| crystal | space group | system | functional | calculated smallest direct gap [eV] |
|---|---|---|---|---|
| Y2SiCrO8 | I-4 | at the lattice parameters of Y2SiMoO8 | RS-DDH | 2.576 |